DFT results

PBEsol on rescaled r2SCAN geometries run on VC [Fm-3m, #225], oxygen trapped by the vanadium vacancy (remark: not checked against measurements; run without spin, though r2SCAN would give the crystal moments; the lone vacancy reconstructs, with host C displaced off the lattice sites) finished: log10 of the vacancies per host atom needed to trap half of the O (100 °C) = -47.0, log10 of the vacancies per host atom needed to trap half of the O (400 °C) = -25.7, log10 of the vacancies per host atom needed to trap half of the O (800 °C) = -15.9